First-principles data

GGA-PBEsol run on quadruple perovskite Ru4Cu3CaO12 finished: modulus of rigidity = 88 GPa, Young's modulus of elasticity = 236 GPa